Within HSE06, Os on Si's site in 4H-SiC (P63mc) (4H polytype, charge +1, spin 1/2, on the quasi-cubic site of Si, about Cs symmetry, nucleus: C with 3 Si at 1.90 to 1.91 Å and 1 Os at 1.98 Å, 1.98 Å from the atom with the most spin, mean of 3 alike) is found to have a ¹³C hyperfine A-tensor eigenvalue closest to zero of -3.92 MHz, an A(¹³C) principal value (second largest in magnitude) of -14.5 MHz, a largest-magnitude principal value of the ¹³C hyperfine tensor of -15.8 MHz and a core spin-polarisation contribution to the ¹³C Fermi contact term of -1.80 MHz.